With r2SCAN meta-GGA, we obtain for diffusion of the interstitial H along the coincidence interface of Si-terminated CoSi2(111) with N-terminated WC-type TaN(0001) (matched at 7:12 surface cells, rotated by 10.9°, TaN strained by -2.2% and -2.2%) (remark: this method missed its lab check; an idealized interface; a lower structure may exist; the clean interface may be only metastable) a segregation energy relative to the same defect in bulk CoSi$_2$ (negative = favourable) of -0.91 eV.